When gallium at a substitutional site (Ga_{Sn}) in gray tin (elemental tin) (substituted fraction x = 1/32) is calculated with PBE (remark: doubtful), the substitution energy is 0.0 eV.